First-principles data

compound & symmetry & system & functional & remark & isotropic ⁷Li hyperfine coupling a [MHz] & axial ⁷Li hyperfine coupling b (A∥ = a + 2b) [MHz] & quadrupole coupling eQVzz/h of ⁷Li [MHz] & net spin on the atom (in its Voronoi cell) [electrons] \\
\hline
α-quartz SiO2 & P3_221 & Ge(Si)–Li(i) center, charge 0, spin 1/2, about C1 symmetry, nucleus: Li with 4 O at 1.83 to 2.00 Å and 1 Si at 2.58 Å, part of the defect, 2.75 Å from the atom with the most spin & DD-PBE0 on HSE06 geometries & this charge is never the stable one & 0.02 & 1.09 & -0.15 & 0.002 \\
rock-salt MgO & - & Li(Mg)–Ti(Mg) center, charge 0, spin 1/2, about Cs symmetry, nucleus: Li with 6 O at 2.08 to 2.24 Å, part of the defect, 3.0 Å from the atom with the most spin & HSE06 & - & -0.09 & 1.08 & -0.02 & 0.001 \\
baddeleyite-type HfO2 & - & C(O)–Li(i) center, charge 0, spin 1/2, on the O site with 4 Hf at a mean 2.20 Å, about C1 symmetry, nucleus: Li with 4 O at 1.83 to 2.16 Å, 1 C at 2.09 Å and 2 Hf at 2.44 to 2.55 Å, part of the defect, 2.09 Å from the atom with the most spin & PBEsol on HSE06 geometries & - & -3.01 & 1.61 & 0.15 & 0.000 \\
monoclinic Ga2O3 & - & Li(Ga)–Sn(Ga) center, charge +1, spin 1, on the Ga site with 4 O at a mean 1.84 Å and the Ga site with 6 O at a mean 2.00 Å, about Cs symmetry, nucleus: Li with 4 O at 1.83 to 1.93 Å, part of the defect, 1.93 Å from the atom with the most spin & r2SCAN on HSE06 geometries & - & -3.18 & -1.05 & 0.22 & -0.009 \\